BiSb (bismuth antimonide) in P2_1/m, (010) face, slab thickness = 13.4 Å / LAK / WF: 4.05 eV
LiPd2Sn in Fm-3m, (110) surface, 9.0 Å film / PET-OMAD-S (machine-learned potential) / surface formation energy: 0.95 J m⁻²